| Compound | System | Theory | Remark | BE(Ge 3d5/2) relative to E_vac of the surface prior to adsorption (single-line experimental calibration) [eV] | Ge 3d5/2 BE shift from the substrate signal [eV] |
|---|---|---|---|---|---|
| bare Ge(100), with buckled dimers (p(2×2)) | surface Ge atom (bonded to 3 Ge, and to Al of the adsorbate; 0.3 Å below the adsorbate-free surface's top heavy atom; one of 2 alike) beside the adsorbed product of the step AlCl3 → AlCl2* + Cl*, coverage 0.78 per nm² | PBEsol ΔSCF on r²SCAN+rVV10 geometries | its lab check passed, but had no case like this; a 3p hole stands in for the 3d one; the product may have lower forms | 33.38 | -0.44 |